Crystal; Symmetry; System; Method; Remark; Voronoi spin population of the atom [electrons]
hafnon (HfO₄Si); -; F_O–La_Hf, charge -1, spin 1/2, about Cs symmetry, nucleus: F with 1 Si at 1.85 Å, 1 Hf at 2.37 Å and 1 La at 2.42 Å, part of the defect, 1.85 Å from the atom with the most spin; PBEsol on HSE06 geometries; this charge is never the stable one; 0.000
ordered Hf₀.₅Zr₀.₅O₂; Pc, no. 7; La_Zr–Hᵢ, polar orthorhombic phase, Hf and Zr in alternate (001) planes, charge +1, spin 1/2, about C1 symmetry, nucleus: Hf with 7 O at 2.01 to 2.28 Å, 4.01 Å from the atom with the most spin; DD-PBE0 on HSE06 geometries; a lower, rearranged state exists; 0.007
GaP; -; Si_Ga–Vac_Ga, charge -1, spin 1/2, about C1 symmetry, nucleus: P with 4 Ga at 2.36 to 2.38 Å, 3.84 Å from the atom with the most spin, the higher in isotropic coupling's size of 2 such; r2SCAN on HSE06 geometries; -; 0.039
hexagonal La₂O₃; -; Al_La–Y_La, charge +1, spin 1/2, about C1 symmetry, nucleus: Y with 7 O at 2.25 to 2.61 Å, part of the defect, 2.47 Å from the atom with the most spin; r2SCAN on HSE06 geometries; a lower, rearranged state exists; -0.009
4H-SiC; P63mc; interstitial Mo, 4H polytype, charge +3, spin 3/2, about C3v symmetry, nucleus: C with 4 Si at 1.84 to 1.90 Å, 3.97 Å from the atom with the most spin, mean of 3 alike; r2SCAN on HSE06 geometries; the ground state is unsure; 0.022
AsGa; -; B_Ga–Ga_As, charge +1, spin 1/2, about Cs symmetry, nucleus: Ga with 1 B at 2.09 Å and 2 Ga at 2.57 Å, part of the defect and with the most spin; PBEsol on HSE06 geometries; probably depends on the cell's size; 0.180
monoclinic HfO2; P21/c; S on O's site next to W on Hf's site, charge -1, spin 3/2, on the O site with 3 Hf at a mean 2.08 Å, about C1 symmetry, nucleus: Hf with 6 O at 2.09 to 2.21 Å and 1 S at 2.40 Å, 4.39 Å from the atom with the most spin; r2SCAN on HSE06 geometries; -; 0.029
Si; -; Bi_Si–Nᵢ, charge +1, spin 1/2, about Cs symmetry, nucleus: Si with 1 N at 1.76 Å and 3 Si at 2.33 to 2.41 Å, 3.08 Å from the atom with the most spin; PBEsol on HSE06 geometries; sensitive to the k-mesh; 0.024
beta-N₄Si₃; -; Hg_Si, charge -3, spin 1/2, about Cs symmetry, nucleus: Si with 4 N at 1.65 to 1.77 Å, 2.9 Å from the atom with the most spin, mean of 2 alike; r2SCAN on HSE06 geometries; this charge is never the stable one; -0.001
alpha-Al2O3; R-3c; Hf on Al's site next to Si on Al's site, charge +1, spin 1/2, about C3 symmetry, nucleus: Al with 6 O at 1.81 to 2.01 Å, 3.8 Å from the atom with the most spin, mean of 3 alike; PBEsol on HSE06 geometries; this charge is never the stable one; 0.004
monoclinic O₂Zr; -; Cd_Zr, charge -1, spin 1/2, about C1 symmetry, nucleus: Cd with 7 O at 2.16 to 2.48 Å, part of the defect, 2.48 Å from the atom with the most spin; PBEsol on HSE06 geometries; this charge is never the stable one; 0.031
α-quartz O₂Si; -; Ga_Si–Sn_Si, charge 0, spin 1/2, about C1 symmetry, nucleus: Si with 4 O at 1.60 to 1.62 Å, 3.79 Å from the atom with the most spin; DD-PBE0 on HSE06 geometries; -; 0.000
rutile SnO2; P42/mnm; Ni on Sn's site, charge +1, spin 1/2, about C2v symmetry, nucleus: O with 1 Ni at 1.85 Å and 2 Sn at 2.11 Å, 3.78 Å from the atom with the most spin; r2SCAN on HSE06 geometries; -; 0.035
cubic O₃Y₂; -; N_O–N_O, charge -1, spin 1/2, about C2 symmetry, nucleus: Y with 5 O at 2.24 to 2.37 Å and 1 N at 2.28 Å, 2.28 Å from the atom with the most spin, mean of 2 alike; DD-PBE0 on HSE06 geometries; this charge is never the stable one; -0.003
GaN; -; Auᵢ, charge +2, spin 1/2, about Cs symmetry, nucleus: Au with 2 N at 1.90 to 2.08 Å and 2 Ga at 2.33 to 2.42 Å, part of the defect, 1.9 Å from the atom with the most spin; DD-PBE0 on HSE06 geometries; -; 0.106
Ge; -; In_Ge–Vac_Ge, at the measured lattice, charge 0, spin 1/2, about C2h symmetry, nucleus: Ge with 4 Ge at 2.45 to 2.49 Å, 2.49 Å from the atom with the most spin, mean of 2 alike; r2SCAN on HSE06 geometries; "probably depends on the cell's size; sensitive to the k-mesh"; 0.010